DFT results

Within PET-OMAD-S (machine-learned potential), ordered Hg0.25Zn0.75Se0.5Te0.5 in Cm, No. 8 is found to have a formation energy of -0.42 eV per atom.